Simulation summary

At the r2SCAN level, NaCu2CaYS4 in P-42m shows a volume of 23.6 Å³ per atom.
According to r²SCAN+D3(BJ)-ATM, a neutral strontium monovacancy (VSr) (site 1 of 2) in Sr3TaTi2O9 in P-3m1 (30-atom supercell) has a density of states within about 0.4 eV of the Fermi level of 0.000 states/eV per atom.
According to N12, Ge substituting for Bi (site 2 of 2) in SrBi2ZrO6 in R3 (1 in 8) has a substitution energy of 0.76 eV.
At the HSE06 level, gallium incorporated on the platinum sublattice (GaPt) (site 3 of 3) in Pt5Au in P4/mmm (1 of 20 replaced) shows a density of states within about 0.4 eV of the Fermi level of 0.831 states/eV per atom.
At the PBEsol level, the (100) surface of Sr2Ca2Mg in I4/mmm (8.3 Å film) shows a work function of 2.72 eV.
According to r2SCAN, Sb substituting for Ge (site 1 of 2) in CuInGe2O6 in R3 (1 in 8) (remark: doubtful: two programs disagree under PBEsol) has a mean distance from the doped site to its 6 nearest neighbours of 2.039 Å.
According to PBEsol, germanium incorporated on the carbon sublattice (GeC) in Hf4SiC2 in P21/m (1 of 8 replaced) has a substitution energy of 2.31 eV.
At the TASK level, the (100) surface plane of Sc5SbTe4 in I4/m (9.2 Å thick layer) shows a density of states within about 0.2 eV of the Fermi level of 0.565 states/eV per atom.
At the BEEF-vdW level, the (10-11) surface plane of La2Pd6Zn in P-3m1 (7.6 Å thick layer) shows a work function of 3.15 eV.
At the r²SCANh level, iron incorporated on the germanium sublattice (FeGe) (6-fold site) in titanite-type CaGe2O5 in C2/c (1 of 8 replaced) shows a calculated widest gap near the Fermi level of 2.140 eV, a calculated gap between filled and empty levels of 2.140 eV, a net spin moment of the cell of 4 μB and a largest spin moment on one atom of 3.299 μB.
At the HSE06 level, the (100) surface plane of Ag2CdSiTe4 in I-42m (9.4 Å thick layer) shows a mean distance to the nearest neighbour of 2.594 Å, a distance between the film's outermost nuclei of 9.707 Å and a shortest distance between two atoms of 2.466 Å.
At the PBEsol level, Hf2CrN3 in Immm shows a net magnetic moment of 0.36 μB per atom.
At the HSE12 level, the (010) surface of LuH2O2Cl in P21/m (5.2 Å film) shows a calculated band gap of 6.26 eV.
At the r2SCAN level, the (110) surface plane of Ta3Au in P4/mmm (9.5 Å thick layer) (remark: doubtful) shows a density of states within about 0.2 eV of the Fermi level of 0.867 states/eV per atom.
At the PBEsol level, neutral tantalum on the tin site (Ta_Sn) in Ta2V3Sn in P63/mmc (36-atom host supercell, chemical potentials taken from the elemental phases) shows a formation energy of -0.28 eV.
According to PBEsol, SnCoGe in F-43m has a lowest optical phonon at the zone centre (negative if imaginary) of 154.5 cm⁻¹.